c-BP, neutral B vacancy defect, 32-atom supercell, B-rich conditions; DFT-PBEsol; defect formation energy: 3.90 eV
antifluorite Mg2Ge [Fm-3m], neutral Li interstitial, 24-atom cell, Mg-rich; PET-OMat-S (machine-learned potential); defect formation energy: 0.20 eV
monoclinic Si3CGe2 [Cm, No. 8], neutral Si vacancy defect (site 3 of 6), supercell size: 36 atoms, reference: pure elements; DFT-PBE; defect formation energy: 1.26 eV
rhombohedral Al2AsSb [R3m, No. 160], neutral Sb-on-Al antisite defect (next to 3 As and 1 Sb), supercell size: 28 atoms, reference: pure elements; SCAN (remark: doubtful: it includes the strain energy of another functional's geometry); defect formation energy: 1.79 eV
AuInSe2, neutral Au-on-Se antisite defect (4-fold site) in a sheet, supercell size: 36 atoms, reference: pure elements; PET-OMat-S (machine-learned potential); defect formation energy: 1.73 eV
rhombohedral GeSi3 [R3m, No. 160], neutral Si vacancy defect (next to 3 Ge and 1 Si), 28-atom supercell, Ge-rich conditions; DFT-PBEsol; defect formation energy: 2.86 eV
orthorhombic In5Ga2AlSb8 [Amm2, No. 38], neutral Ga-on-Sb antisite defect (next to 2 Ga and 2 In), supercell size: 32 atoms, reference: pure elements; MACE-MPA-0+D3(BJ) (machine-learned potential); defect formation energy: 0.70 eV
CoNiSi4 [R-3m], neutral Co-on-Si antisite (4-fold site), 24-atom cell, from the pure elements; rev-vdW-DF2 (remark: doubtful: it includes the strain energy of another functional's geometry); defect formation energy: 1.07 eV